First-principles data

* lanthanum silver arsenide La$_2$AgAs (Cmcm), (110) surface, 8.0 Å film: PBEsol density of states within about 0.2 eV of the Fermi energy 1.080 states/eV per atom
* Sc3AuO6 (P-1), (100) surface, 12.7 Å film: r2SCAN electron affinity 3.54 eV
* Ba-Zn compound Ba$_2$Zn (I4/mmm): r2SCAN cell length a 4.146 Å, unit cell dimension c 15.24 Å
* Cu14ZnGe (Amm2), neutral Cu vacancy (site 1 of 7), 48-atom cell: r2SCAN mean outward NN displacement Δr around the defect -0.028 Å, displacement d$_{max}$ of the most displaced host atom 0.050 Å